First-principles data

## Ag2Al (Cm), neutral vacant Ag site (site 1 of 4), 36-atom cell
TM results
density of states within about 0.4 eV of the Fermi level: 0.287 states/eV per atom

## Y2NBi (P4/nmm)
DFT (r2SCAN) results
density of states within about 0.4 eV of the Fermi level: 0.088 states/eV per atom

## K3Cu2O4 (Cmcm)
PBEsol+DMFT results
largest lasting moment of a d shell in the paramagnet: 0.760 μB
largest instantaneous moment of a d shell: 0.905 μB

## Cd4HgS4Se (Cm), (010) surface, 8.3 Å film
AM05 results
theoretical band gap: 1.62 eV

## PtNi3Si4 (P2_1/m), Sn incorporated on the Si sublattice (next to 6 Ni and 2 Si), 1 in 16
HISS results
density of states within about 0.4 eV of the Fermi level: 0.189 states/eV per atom

## Ca2AgZn5 (P2_1/m), neutral interstitial Ag, 32-atom cell, from the pure elements
TM results
remark: doubtful: it includes the strain energy of another functional's geometry
defect formation energy: 0.21 eV

## Ti11Sb5 (C2), neutral N at an interstitial site, 32-atom cell
DFT (PBEsol) results
density of states within about 0.4 eV of the Fermi level: 0.952 states/eV per atom

## K2NaInP2 (C2/c), C incorporated on the P sublattice, 1 in 8
DFT (PBEsol) results
remark: doubtful
largest spin moment on one atom: 0.542 μB